bare α-MoO3(010), ligand transfer O* + TiF4 → O-TiF3* + F*, which hands F to a top Mo atom (originally bonded to 6 O), 1.29 nm² cell
functional: transition-state theory on HSE06-D3(BJ)//r²SCAN+rVV10
remark: not checked against measurements; a lower path may exist; the slab may be too thin
log10 of the rate of crossing the barrier in s⁻¹ (from the gas at 1 Torr, per free site, 150 °C): -7.2
log10 of the rate of crossing the barrier in s⁻¹ (from the gas at 1 Torr, per free site, 250 °C): -5.6
log10 of the rate of crossing the barrier in s⁻¹ (from the gas at 1 Torr, per free site, 350 °C): -4.5
log10 of the rate constant of crossing the barrier in s⁻¹ (from the adsorbed state, 150 °C): -0.2
log10 of the rate constant of crossing the barrier in s⁻¹ (from the adsorbed state, 250 °C): 2.2
log10 of the rate constant of crossing the barrier in s⁻¹ (from the adsorbed state, 350 °C): 3.8

(0001) face of beta-Si3N4 bearing 6.0 fluorine atoms and 6.0 NH groups per square nanometer, etch step (*N)2(*NH)SiF + HF(g) + HF(g) → (*N)2SiF2···*NH2 + HF(g) (HF adding across the Si-N back bond (to *NH), with a second HF as the proton's relay), simulation box with 1.50 nm² in-plane area
functional: HSE06-D3(BJ)//r²SCAN+rVV10 with a CCSD(T) cluster correction
remark: not checked against measurements
co-adsorption energy of both molecules before reaction (negative if bound): -0.62 eV
reaction energy (from the separated reactants to the separated products): 0.34 eV
reaction energy (from the separated reactants to the adsorbed products, before desorption): 0.05 eV
desorption energy of the gaseous product: 0.29 eV

amorphous multicomponent oxide with In, Ga and Zn cations in a mole ratio of 2:1:1, O atom (bonded to 1 In and 2 Ga; 2.84 Å from the defect) at interstitial H (charge -1; as a hydroxyl; nearest metals Ga at 2.4 Å, In at 2.7 Å, In at 2.7 Å, In at 2.8 Å and In at 2.8 Å)
functional: r2SCAN
remark: not checked against measurements; a learned potential made the glass; metals trap two of the electrons, and in HSE06 such forms are almost never as stable as charge +1; without the cell's charged background, about 0.2 eV higher per unit of positive charge; with the core hole its sign may differ
initial-state O 1s binding-energy shift (relative to its element's mean in the defect-free film): 0.05 eV
initial-state O 1s binding-energy shift (relative to the same atom without the defect): -0.10 eV

low-cristobalite SiO2(101) (single-silanol coverage: 4.9 nm⁻²), band of the C-N stretch of N bonded to C and Mo (mixed with the skeletal bend at C bonded to three C and N; Mo-N stretch of N bonded to C and Mo; one mode per cell) at the reacting site after the step O-H* + Mo(NtBu)2(NMe2)2 → O-Mo(NtBu)2(NMe2)* + HNMe2, computational cell 1.6 nm² in area
functional: r²SCAN+rVV10
remark: not checked against measurements; the product may have lower forms
infrared intensity (per cell, field normal to the surface): 9.0 km/mol

solid Hf(hmds)(C5H5)Cl2, hypothetical molecular crystal, P-1, primitive cell containing 2 f.u., structure prototype: the Ti analog
functional: rev-vdW-DF2
mean Hf-Cl bond length: 2.381 Å
mean Hf-N bond length: 2.023 Å
mean Hf-C bond length: 2.501 Å
shortest intermolecular C-C contact: 3.24 Å
shortest intermolecular Cl-H contact: 2.80 Å
shortest intermolecular H-H contact: 2.24 Å

the gas-phase ligand exchange TiBr4 + Al(CH3)3 → Ti(CH3)Br3 + Al(CH3)2Br
functional: PBE0-D3(BJ)//ωB97X-D3(BJ)
remark: not checked against measurements
transition-state enthalpy at 298 K (relative to the separated reactants, singlet path, step 2 of 2): -12.5 kJ/mol

breakdown of CHCHCO already adsorbed on rhodium (211) into C2H2* and CO*
functional: RPBE//rev-vdW-DF2
remark: not checked against measurements
reaction energy (each species adsorbed separately): -1.09 eV

dimer-reconstructed Si0.5Ge0.5(100) bearing OH on Si and H on Ge in all dimers, in an alternating left-right pattern along the row, Cl atom (in ClMoO2; bonded to Mo) of the adsorbed product of the step O-H* + MoO2Cl2 → O-MoO2Cl* + HCl, 0.82 nm⁻² coverage
functional: r²SCAN on r²SCAN+rVV10 geometries
remark: one random arrangement of the alloy; the product may have lower forms; less sure, as electrons probably drifted into a level that the hole pulls down
Bader charge of Cl (with the core hole, counting its charge): 0.13 e
adsorbate's gain of Bader electrons with the core hole (which overstates the charge transfer): 0.43

S + Rb system (two neutral atoms in free space), different orbitals for different spins, lowest state found
functional: scalar-relativistic r²SCAN
expectation value of S² (1.1 Å apart): 0.75
expectation value of S² (1.2 Å apart): 0.75
expectation value of S² (1.3 Å apart): 0.75
expectation value of S² (1.4 Å apart): 0.75
expectation value of S² (1.5 Å apart): 0.75
expectation value of S² (1.6 Å apart): 0.75

an O vacancy with added 2 H near the interface of amorphous Al2O3 on amorphous InGaZnO4, 6.6 Å into the amorphous InGaZnO4 from interface 2
functional: r2SCAN
remark: one site in one model; a lower structure may be missing; the passivant doesn't stay bonded at the defect; a nearby site is lower; a lower state of another sort isn't counted; an unsure charge correction; includes a wider rearrangement of the stack; not checked against measurements
binding energy (positive if bound) relative to 2 separate atoms of interstitial H 4.7 Å into the amorphous InGaZnO4 (Fermi level at the VBM of amorphous InGaZnO4): -0.91 eV
binding energy (positive if bound) relative to 2 separate atoms of interstitial H 4.7 Å into the amorphous InGaZnO4 (Fermi level at mid-gap of amorphous InGaZnO4): -0.91 eV
binding energy (positive if bound) relative to 2 separate atoms of interstitial H 4.7 Å into the amorphous InGaZnO4 (Fermi level at the CBM of amorphous InGaZnO4): -0.91 eV

elementary step *IrO(Me-amd) → *Ir(Me-amd) + *O over Ir(111), Me-amd: N,N'-dimethylacetamidinate
functional: optB88-vdW//rev-vdW-DF2
remark: the same calculation in rev-vdW-DF2 missed its lab check; the barrier may be far too high, as the path may not begin at the reactant's lowest pose
activation barrier from the adsorbed reactant: 1.03 eV

conversion of CH3C(O)OOH and SiF(OH)2(SiH3) to CH3COOH and SiF(OH)2(OSiH3) in an aqueous medium, un-ionized molecules at 1 M in pure water, without explicit solvation
functional: DLPNO-CCSD(T)/CBS//B3LYP-D4 plus ωB97M-V/SMD solvation
remark: checked against only a few measurements
Gibbs energy of reaction at 25 °C: -556.6 kJ/mol

vacancy of In beside a vacancy of Se in free-standing monolayer InSe
functional: r²SCAN+rVV10
remark: not checked against measurements
binding energy (positive if they attract) (between neutral defects): 1.15 eV

boron-doped TiO2 anatase with interstitial hydrogen (1 B in place of Ti and 1 H_int in 8 formula units), lowest-energy config. found, stress σ = 0
functional: HSE06 on r²SCAN+rVV10 geometries
remark: the same calculation in r2SCAN+rVV10 missed its lab check; these methods wrongly put other TiO2 phases below rutile
energy relative to the rutile phase: -33.8 meV per formula unit

amorphous In-Zn oxide (In:Zn = 2:1), O atom (bonded to 4 In; 3.84 Å from the defect) at an O vacancy (charge +2; the missing O was bonded to 3 In and 1 Zn; nearest metals Zn at 1.9 Å, In at 2.3 Å, In at 2.6 Å, In at 2.7 Å and In at 3.2 Å)
functional: LAK on r²SCAN geometries
remark: such values missed their lab check; a learned potential made the glass
quadrupole coupling C_Q of ¹⁷O: -1.60 MHz

the gas-phase dissociative ionization e⁻ + ReS → Re⁺ + S + 2 e⁻
functional: CCSD(T)//ωB97X-D3(BJ)
remark: not checked against measurements; a ground state's spin is unsure
thermochemical threshold energy at 0 K: 11.29 eV